amorphous InGaZnO4 with a low mass density of 4.75 g cm⁻³, O atom (bonded to 2 In, 1 Ga and 1 Zn at 1.85 to 2.47 Å), quenched, defect-free, sample ID 1
functional: r2SCAN with semicore states
remark: such values missed their lab check; a learned potential made the glass
C_Q(¹⁷O): -3.21 MHz

a-HfO2 with 6.7 F/nm², top Hf atom (originally bonded to 5 F and 1 O) carrying 1 NH3, 1.19 nm^2 surface supercell
functional: r2SCAN+rVV10
remark: a state may be metastable; one patch of a glass that a learned potential made; the surface is metastable, as it has a lower form
Bader partial charge on the hafnium atom: 2.77 e
Σq_Bader over the ligands: 0.14 e
outward shift of the Hf atom: -0.76 Å
shortest Hf-surface bond distance, d_min: 1.99 Å
residual coordination number of the Hf atom to the surface: 7

Si dangling bond with two C back-bonds and one N back-bond near the nitridated SiO2/4H-SiC(11-20) interface, 0.6 Å into the 4H-SiC from interface 1, total charge 0, reaction: Si• + H2 → Si-H + H
functional: HISS
remark: one path at one site in one model; the same calculation in HSE06 missed its lab check
initial-state energy relative to the isolated neutral dangling bond and gas-phase H2: 0.18 eV
transition-state energy relative to the isolated neutral dangling bond and gas-phase H2: 0.73 eV
final-state energy relative to the isolated neutral dangling bond and gas-phase H2: 0.66 eV
energy of the separated products relative to the separated reactants: 0.51 eV

cubic Nb [Im-3m], substitutional sulfur
functional: GGA-PBEsol
remark: not checked against measurements
defect formation energy relative to the lowest-energy S site: 0.22 eV